crystal  symmetry  system  method  result
Mg2CdS2Se  Cmc21  (010) surface, 7.1 Å film  hybrid DFT (HSE06)  electron affinity χ 3.34 eV
Na3LiWO5  P-1  neutral W-on-Na antisite (site 2 of 3), 40-atom cell  AK13  total magnetization of the cell 1 μ_B